Task: estimate the scalar-relativistic r²SCAN result for a free pair of neutral hydrogen and oxygen atoms (lowest state found, positive when the dipole vector (− to +) points toward O).
Answer: dipole moment (0.25 Å apart) -0.98 D, dipole moment (0.3 Å apart) -1.10 D, dipole moment (0.35 Å apart) -1.19 D, dipole moment (0.4 Å apart) -1.25 D, dipole moment (0.45 Å apart) -1.30 D and dipole moment (0.5 Å apart) -1.35 D